First-principles data

At the GGA-PBEsol level, Ta4FeZn in P4/mcc shows a min. optical phonon freq. at Γ (imag. as negative) of 68.57 1/cm.

At the r²SCAN level, eta-carbide-type Ti4Cu2O shows an electronic density of states near the Fermi level (within about 0.4 eV) of 0.625 states/eV per atom, a spin polarisation near the Fermi level of -21.11 % and a maximum spin magnetic moment on a single atom of 0.419 μB.